Computed values

Calculations on iron at an interstitial site in monoclinic hafnium dioxide (P2_1/c, monoclinic) (charge +3, spin 3/2, about Ci symmetry, nucleus: O with 4 Hf at 2.16 to 2.28 Å, 2.58 Å from the atom with the most spin, mean of 2 alike) with HSE06 yield a ¹⁷O principal hyperfine coupling constant (smallest in magnitude) of -2.97 MHz, an oxygen-17 hyperfine interaction tensor eigenvalue with the middle absolute value of -3.02 MHz, a ¹⁷O A-tensor eigenvalue of largest magnitude of -9.18 MHz and a core spin-polarisation contribution to A_iso(¹⁷O) of 1.25 MHz.